Calculated properties

Calculations on nitrogen atom replacing selenium in a free-standing 2H-MoSe2 monolayer with DFT-HSE06 (remark: such sites, shapes and spins missed their lab check) yield a total spin magnetization for charge state -1 of 0.0 μB, a d(N–Mo) to the nearest neighbour at q = -1 of 1.99 Å and a Bader charge of the N atom in charge state -1 of -1.21 e.

Calculations on interstitial H near the interface of nitrided SiO2 on 4H-SiC(11-20) (d = 3.8 Å from interface 2 into a-SiO2, bonding: 1 N (q = +1), 1 Si (q = -1)) with DFT-HSE06 (remark: one site in one model) yield a total spin magnetization in charge state 0 of 1 μB, an IAO charge of the H atom, charge state 0 of 0.02 e and a largest Hirshfeld-projected spin on any one atom, an H atom, charge state 0 of 0.77 μB.

With DFT-HSE06, we obtain for Mn_Hf defect in a free-standing 1T-HfSe2 monolayer (remark: such sites, shapes and spins missed their lab check) a total spin magnetization for charge state 0 of 3 μB, a d(Mn–Se) to the nearest neighbour at q = 0 of 2.56 Å, a Bader charge of the Mn atom in charge state 0 of 1.19 e, a total spin magnetization for charge state -1 of 4 μB, a d(Mn–Se) to the nearest neighbour at q = -1 of 2.57 Å and a Bader charge of the Mn atom in charge state -1 of 1.21 e.

With DFT-HSE06, we obtain for Al on Ga's site with added F near the interface of amorphous SiO2 on amorphous InGaZnO4 (model 2) (2.3 Å into the amorphous InGaZnO4 from interface 1) (remark: one site in one model; its depth differs with its charge) a total spin magnetization in charge state +2 of 1 μB and a largest Hirshfeld-projected spin on any one atom, an O atom, charge state +2 of 0.57 μB.

With DFT-HSE06, we obtain for V_O with added F near the a-HfO2/a-InGaZn4O7 interface (z = 1.8 Å into amorphous InGaZn4O7, with z = 0 at interface 1) (remark: one site in one model) a total spin magnetization in charge state +1 of 0.00 μB, a d_min of the F atom (bond to Ga, q = +1) of 1.864 Å and an IAO charge of the F atom, charge state +1 of -0.54 e.

With DFT-HSE06, we obtain for three-coordinated Si defect (2 × Si, 1 × O neighbors) near the interface of Si(001) with Al2O3 (0.6 Å into the silicon from its upper (001) interface with Al2O3 (interface 1)) (remark: one site in one model) a total spin magnetization in charge state 0 of 1 μB, a d_min of the Si atom (bond to O, q = 0) of 1.661 Å, an IAO charge of the Si atom, charge state 0 of 0.54 e and a largest Hirshfeld-projected spin on any one atom, an Si atom, charge state 0 of 0.53 μB.

With DFT-HSE06, we obtain for O vacancy with 2 added H atoms near the amorphous Al2O3/amorphous In3GaZn2O8 interface (z = 0.4 Å into amorphous Al2O3, with z = 0 at interface 1) (remark: one site in one model; the passivant doesn't stay bonded at the defect) a total spin magnetization in charge state +3 of 1 μB and a largest Hirshfeld-projected spin on any one atom, an H atom, charge state +3 of 0.64 μB.

With DFT-HSE06, we obtain for an O vacancy near the interface of amorphous Al2O3 on amorphous InGa3Zn2O8 (4.0 Å into the amorphous InGa3Zn2O8 from interface 1, at a site bonded to 2 Ga + 1 In) (remark: one site in one model) a total spin magnetization in charge state +2 of 0.00 μB and a d_min(Ga-In) across the vacancy, q = +2 of 3.66 Å.

With DFT-HSE06, we obtain for interstitial O near the interface of amorphous HfO2 on amorphous SiO2 (1.8 Å into the amorphous HfO2 from interface 2, bonded to 4 Hf at charge +2, bonded to 2 Hf + 1 Si at charge -2) (remark: one site in one model; the defect moves or rebonds away from this site) a total spin magnetization in charge state +2 of 0.00 μB, a d_min of the O atom (bond to Hf, q = +2) of 2.127 Å and an IAO charge of the O atom, charge state +2 of -0.85 e.

With DFT-HSE06, we obtain for nitrogen vacancy near the SiO2/GaN(1-100) interface (at a depth of 0.6 Å in the GaN from interface 2, with 3 Ga + 1 Si as nearest neighbors) (remark: one site in one model; the defect moves or rebonds away from this site) a total spin magnetization in charge state +2 of 1 μB, a d_min(Si-Ga) across the vacancy, q = +2 of 3.10 Å and a largest Hirshfeld-projected spin on any one atom, an Ga atom, charge state +2 of 0.55 μB.

With DFT-HSE06, we obtain for an N dangling bond (backed by three Ga) with added H near the interface of SiO2 on the polar faces of Al0.25Ga0.75N (1.1 Å into the Al0.25Ga0.75N from interface 2, the N face, (000-1), of Al0.25Ga0.75N against SiO2) (remark: one site in one model) a total spin magnetization in charge state +1 of 1 μB and a largest Hirshfeld-projected spin on any one atom, an O atom, charge state +1 of 0.73 μB.

With DFT-HSE06, we obtain for an H interstitial defect near the Al2O3–Al0.25Ga0.75N(0001) interface (z = 3.8 Å into the a-Al2O3 from interface 1, Al0.25Ga0.75N Ga face (0001) against amorphous Al2O3, coordination 1 O (q = +1) and 2 Al (q = -1)) (remark: one site in one model) a total spin magnetization in charge state -1 of 0.00 μB, a d_min of the H atom (bond to Al, q = -1) of 1.599 Å and an IAO charge of the H atom, charge state -1 of -0.28 e.

With DFT-HSE06, we obtain for V_O with added Cl near the a-HfO2/a-In2O3 interface (z = 2.0 Å into amorphous HfO2, with z = 0 at interface 1) (remark: one site in one model) a total spin magnetization in charge state +1 of 0.00 μB, a d_min of the Cl atom (bond to Hf, q = +1) of 2.517 Å and an IAO charge of the Cl atom, charge state +1 of -0.14 e.

With DFT-HSE06, we obtain for interstitial H near the interface of amorphous Al2O3 on amorphous InGaZnO4 (0.5 Å into the amorphous InGaZnO4 from interface 1, bonded to 1 O at charge +1, bonded to 1 Ga + 1 Zn at charge -1) (remark: one site in one model) a total spin magnetization in charge state -1 of 0.00 μB, a d_min of the H atom (bond to Zn, q = -1) of 1.567 Å and an IAO charge of the H atom, charge state -1 of -0.38 e.

With DFT-HSE06, we obtain for nitrogen vacancy near the Al2O3/GaN(0001) interface (depth 4.1 Å in GaN, interface 1 = Ga-polar (0001) GaN meeting Al2O3, 4 Ga nearest neighbours) (remark: one site in one model) a total spin magnetization in charge state +1 of 0.00 μB and a shortest Ga-Ga distance across the vacancy in charge state +1 of 3.21 Å.

With DFT-HSE06, we obtain for an N dangling bond (backed by two Si) with S in place of the N near the interface of Si3N4 on Si(001) (z = 0.6 Å into amorphous Si3N4, with z = 0 at interface 2) (remark: one site in one model) a total spin magnetization in charge state 0 of 0.00 μB, a d_min of the S atom (bond to Si, q = 0) of 2.052 Å and an IAO charge of the S atom, charge state 0 of -0.37 e.

With DFT-HSE06, we obtain for an N vacancy near the interface of pseudomorphic Al0.25Ga0.75N on GaN(0001) (6.2 Å into the GaN from interface 2, the N face, (000-1), of GaN against Al0.25Ga0.75N, at a site bonded to 4 Ga) (remark: one site in one model) a total spin magnetization in charge state +1 of 0.00 μB and a shortest Ga-Ga distance across the vacancy in charge state +1 of 3.20 Å.

Calculations on the Bi adatom defect in free-standing monolayer InSe with DFT-HSE06 (remark: such sites, shapes and spins missed their lab check) yield a total spin magnetization for charge state +2 of 1 μB, a d(Bi–Se) to the nearest neighbour at q = +2 of 2.71 Å, an elevation of the bismuth atom above the sheet's outer plane of atoms with charge +2 of 1.82 Å, a Bader charge of the Bi atom in charge state +2 of 0.90 e, a total spin magnetization for charge state +1 of 2 μB and a d(Bi–Se) to the nearest neighbour at q = +1 of 2.69 Å.

Calculations on an O vacancy with added H near the interface of amorphous Al2O3 on bixbyite In2O3(001) (0.0 Å into the bixbyite In2O3 from interface 1) with DFT-HSE06 (remark: one site in one model; the passivant doesn't stay bonded at the defect) yield a total spin magnetization in charge state +3 of 0.00 μB, a d_min of the H atom (bond to O, q = +3) of 0.984 Å and an IAO charge of the H atom, charge state +3 of 0.40 e.

Calculations on a near-interface N dangling-bond defect (N bonded to two Si) with additional F in Si4O5N2/Si(001) (z = 3.7 Å into amorphous Si4O5N2, with z = 0 at interface 2) with DFT-HSE06 (remark: one site in one model) yield a total spin magnetization in charge state 0 of 0.00 μB, a d_min of the F atom (bond to N, q = 0) of 1.43 Å and an IAO charge of the F atom, charge state 0 of -0.24 e.

With DFT-HSE06, we obtain for V_In with added H near the a-HfO2/a-In3GaZn2O8 interface (z = 3.2 Å into amorphous In3GaZn2O8, with z = 0 at interface 1) (remark: one site in one model) a total spin magnetization in charge state +2 of 2 μB, a d_min of the H atom (bond to O, q = +2) of 0.975 Å, an IAO charge of the H atom, charge state +2 of 0.38 e and a largest Hirshfeld-projected spin on any one atom, an O atom, charge state +2 of 0.95 μB.

With DFT-HSE06, we obtain for a missing silicon atom near the interface of pseudomorphic Si0.75Ge0.25 on Si(001) (4.8 Å into Si from interface 1, 4-fold Si-coordinated site) (remark: one site in one model) a total spin magnetization in charge state -2 of 0.00 μB and a shortest Si-Si distance across the vacancy in charge state -2 of 2.63 Å.

With DFT-HSE06, we obtain for a Si dangling bond (backed by three N) with added S near the interface of SiO2 on Si3N4 (2.0 Å into the amorphous Si3N4 from interface 1) (remark: one site in one model) a total spin magnetization in charge state -1 of 0.00 μB, a d_min of the S atom (bond to Si, q = -1) of 2.01 Å and an IAO charge of the S atom, charge state -1 of -0.72 e.

With DFT-HSE06, we obtain for H_i in the interfacial region of GeO2 on Ge(001) (d = 1.7 Å from interface 1 into a-GeO2, bonding: 1 O (q = +1), 1 H (q = -1)) (remark: one site in one model; the H stays a proton, with its electrons on the stack's own atoms) a total spin magnetization in charge state 0 of 1 μB, a d_min of the H atom (bond to O, q = 0) of 1.004 Å, an IAO charge of the H atom, charge state 0 of 0.40 e and a largest Hirshfeld-projected spin on any one atom, an Ge atom, charge state 0 of 0.22 μB.